Calculated properties

Σ9 (552)/(-1-12)[1-10] asymmetric tilt grain boundary in CsCl-type RuAl
functional: DFT-PBEsol
remark: not checked against measurements
work of separation: 4.05 J/m²

(21-34) twin boundary of hexagonal close-packed Ti
functional: DFT-r2SCAN
remark: not checked against measurements; r2SCAN puts another bulk phase lower; the boundary is a wide layer
work of separation: 3.43 J/m²

the Si-terminated fluorite CoSi2(111) / 3.3 N atoms per nm² / Si-terminated fluorite CoSi2(111) junction, listed from the bottom up, close-packed rows parallel, the two leads aligned
functional: DFT-r2SCAN
remark: this method missed its lab check; an idealized interface; a lower structure may exist
work of separation (at the weakest cut): 3.09 J/m²

the coincidence interface of NiAl(110) with Al-terminated α-Al2O3(0001), matched at 8:5 surface cells, rotated by 0°, Al2O3 strained by -1.8% and -3.7%
functional: DFT-PBEsol
remark: the same calculation in r2SCAN missed its lab check; an idealized interface; the partner is strained, as a thick film wouldn't be; a lower structure may exist; the conductor's atoms have changed the termination; the work of separation splits a layer arbitrarily
work of separation (each face keeping its interfacial atoms): 2.91 J/m²

Σ3 (55-7)/(-1-13)[1-10] asymmetric tilt grain boundary in fcc Ag
functional: DFT-PBEsol
remark: not checked against measurements; the work of separation may be too high; may not be converged; may depend on the cell's size
work of separation: 1.85 J/m²

Σ67 (337)[1-10] symmetric tilt grain boundary in rock-salt HfN
functional: RPBE
remark: not checked against measurements; may depend on the cell's size
work of separation: 2.14 J/m²

two CsCl-type NiAl(110) electrodes joined by 3.4 F atoms per nm², listed from the bottom up, close-packed rows parallel
functional: DFT-r2SCAN
remark: this method missed its lab check; an idealized interface; the parted faces rebuild
work of separation (at the weakest cut): 2.98 J/m²

two CsCl-type RhAl(110) electrodes joined by 3.2 O atoms per nm², listed from the bottom up, close-packed rows parallel
functional: DFT-PBEsol
remark: the same calculation in r2SCAN missed its lab check; an idealized interface; the parted faces rebuild
work of separation (at the weakest cut): 3.37 J/m²

the Σ3 (55-7)/(-1-13)[1-10] asymmetric tilt grain boundary in fcc Al
functional: DFT-PBEsol
remark: not checked against measurements; a lower structure may exist
work of separation: 1.76 J/m²

(433) twin/matrix interface in β-Sn
functional: DFT-PBEsol
remark: not checked against measurements; a lower structure may exist; the work of separation may be too high; may not be converged; the cut leaves faces that lie above the crystal's plain ones; may depend on the cell's size; the boundary is a wide layer
work of separation: 0.96 J/m²

hcp Ru(0001) / 7.1 Cl atoms per nm² / fcc Rh(111) junction, listed from the bottom up, strained by up to 0.3%, close-packed rows parallel
functional: RPBE
remark: the same calculation in r2SCAN missed its lab check; an idealized interface
work of separation (at the weakest cut): 0.62 J/m²

(22-41)[1-100] symmetric tilt grain boundary in hcp Ru
functional: RPBE
remark: not checked against measurements
work of separation: 4.51 J/m²

the Σ19 (32-50) twin boundary in WC-type WC
functional: DFT-r2SCAN
remark: not checked against measurements
work of separation: 4.56 J/m²

the fcc Rh(111) / 3.6 C atoms per nm² / fcc Rh(111) junction, listed from the bottom up, close-packed rows parallel, the two leads aligned
functional: DFT-PBEsol
remark: the same calculation in r2SCAN missed its lab check; an idealized interface
work of separation (at the weakest cut): 4.55 J/m²

[1-10]-axis Σ3 (77-8)/(-1-14) asymmetric tilt CSL boundary in Ta (bcc)
functional: DFT-r2SCAN
remark: not checked against measurements; the work of separation may be too high; may not be converged
work of separation: 5.36 J/m²

(30-31) twin in MoP (WC prototype)
functional: DFT-PBEsol
remark: not checked against measurements; the cut leaves faces that lie above the crystal's plain ones
work of separation: 3.90 J/m²

bcc W(110)/Si (7 atoms/nm²)/bcc W(110) interface, listed from the bottom up, close-packed rows parallel
functional: DFT-r2SCAN
remark: this method missed its lab check; an idealized interface; the parted faces rebuild; a lower structure may exist
work of separation (at the weakest cut): 5.34 J/m²

Σ3 (44-5)/(-2-27)[1-10] asymmetric tilt grain boundary in fcc Cu
functional: DFT-r2SCAN
remark: not checked against measurements
work of separation: 2.85 J/m²

the (32-54) twin boundary in WC-type TaN
functional: DFT-PBEsol
remark: not checked against measurements
work of separation: 3.84 J/m²

(20-21)[1-210] symmetric tilt grain boundary in hcp Hf
functional: DFT-PBEsol
remark: not checked against measurements
work of separation: 3.53 J/m²

(110) twin grain boundary of β-Ga<sub>2</sub>O<sub>3</sub>
functional: DFT-PBEsol
remark: not checked against measurements; a lower structure may exist
work of separation: 1.56 J/m²

θ-CuAl<sub>2</sub>(110)/C (8.2 nm⁻²)/θ-CuAl<sub>2</sub>(110) junction with Al termination below and Al<sub>2</sub> termination above, listed from the bottom up, close-packed rows parallel
functional: DFT-PBEsol
remark: the same calculation in r2SCAN missed its lab check; an idealized interface; the parted faces rebuild; a lower structure may exist
work of separation (at the weakest cut): 2.29 J/m²

Σ9 (114)[1-10] symmetric tilt grain boundary in diamond-cubic C
functional: DFT-PBEsol
remark: not checked against measurements; a lower structure may exist
work of separation: 8.12 J/m²

Σ5 (201) twin boundary in B20 CoSi
functional: RPBE
remark: not checked against measurements
work of separation: 2.86 J/m²